First-principles data

diffusion of the pair of substitutional Cu and a vacancy on Ta sites along the (0001) twin boundary in WC-type TaN / r²SCAN (remark: not checked against measurements; not relaxed in its magnetic state) / minimum migration barrier over directions, relative to the bulk value 0.03 eV / migration barrier in the easiest direction minus the bulk's, plus the segregation energy -1.33 eV
diffusion of the pair of substitutional Ti and a vacancy on Al sites along the Σ5 (310)[001] symmetric tilt grain boundary in L12 Al3Sc / PBEsol (remark: not checked against measurements; not relaxed in its magnetic state) / minimum migration barrier over directions, relative to the bulk value 0.67 eV / migration barrier in the easiest direction minus the bulk's, plus the segregation energy -1.76 eV
diffusion of the pair of substitutional S and a vacancy on Ru sites along the coincidence interface of RuAl(110) with Ta-terminated WC-type TaN(0001), periodic interface cell with 6:10 surface cells, 24.7° between the lattices, TaN strain 1.6% × -0.5% / RPBE (remark: the same calculation in r2SCAN missed its lab check; an idealized interface; the defect's lowest form includes an antisite, and might come apart; a path might leave an antisite behind) / minimum migration barrier over directions, relative to the bulk value 1.59 eV / migration barrier in the easiest direction minus the bulk's, plus the segregation energy 0.58 eV